PBE gives cubic triiron tetraoxide ((001)-plane biaxial strain: +1.2%) (remark: not the ground state) a magnetic moment per atom of 1.94 Bohr magnetons per atom. Experiment gives unstrained Fe3O4 (inverse spinel, Fd-3m) a saturation moment per atom of 0.586 μB (low temperature).
r²SCAN predicts that Sr2RuNbO6 (space group P4/mmm) has a magnetic moment per atom of 0.12 Bohr magnetons per atom.